First-principles data

According to r2SCAN meta-GGA, an O atom (bonded to 2 In and 2 Zn; to 2 In and 3 Zn without the defect; 2.78 Å from the defect) at an O vacancy (charge +2; the missing O was bonded to 1 In and 2 Zn; nearest metals In at 2.2 Å, Zn at 2.7 Å, Zn at 2.8 Å, Zn at 2.8 Å and Zn at 3.0 Å) in a-In–Ga–Zn–O with cation ratio In:Ga:Zn = 5:1:6 (remark: not checked against measurements; a learned potential made the glass; includes a lasting rearrangement of the glass; without the cell's charged background, about 0.2 eV higher per unit of positive charge; with the core hole its sign may differ) has a ΔE_B(O 1s, initial state) with respect to the pristine-film O average of 0.07 eV and an initial-state oxygen 1s core-electron binding energy minus that of the same atom without the defect of 0.01 eV.
According to PBEsol on HSE06 geometries, boron on the silicon site adjacent to aluminum on the silicon site in hafnon (hafnium(IV) silicate) (charge state -1, total spin 1/2, point group approx. Cs) has a net unpaired spin on all aluminum atoms combined of 0.00 electrons, a net unpaired spin on all boron atoms combined of -0.01 electrons, a net unpaired spin on all hafnium atoms combined of -0.02 electrons, a net unpaired spin on all oxygen atoms combined of 1.04 electrons and a net unpaired spin on all silicon atoms combined of 0.00 electrons.
According to r²SCAN with half a core hole, an O atom (neighbours Ga at 1.80 Å (which has 4 O), Ga at 1.88 Å (4 O), In at 2.14 Å (5 O)) in a-In–Ga–Zn–O with cation ratio In:Ga:Zn = 2:2:1 (defect-free, melt-quenched sample 6, broadened by 1 eV, energy scale aligned to the experimental peak of ZnO) (remark: such values missed their lab check; a learned potential made the glass) has a leading-edge position of the O K-edge XAS at σ_abs = 0.25 Mb of 532.58 eV, an O K-edge XAS centroid (528–548 eV) of 539.23 eV, a position of the 1st of 4 absorption peaks at the O K edge of 533.7 eV, an energy position of oxygen K-edge XANES peak 2 of 4 of 535.9 eV, a hν at O K-edge XAS peak 3 of 4 of 538.5 eV and a location of the 4th of 4 maxima in the O K-edge absorption cross-section of 542.8 eV.
According to r²SCAN+rVV10, the band of the rock of CH3 bonded to Si (mixed with the antisymmetric Si-C stretch of CH3 bonded to Si; the 2nd highest in wavenumber of 3 such; 2 modes per cell) at the reacting site after the step N-H* + SiMe3(NMe2) → N-SiMe3* + HNMe2 on dimerized Si(100)-(2×1) slab with one Si–NH2 and one Si–H bond per dimer (all Si–NH2 on the same side of the row) (in-plane cell area of 1.2 nm²) (remark: the product may have lower forms) has a ν̃_harm of the band's lowest-wavenumber component of 755 cm⁻¹ and a maximum harmonic wavenumber among the band's modes of 759 cm⁻¹.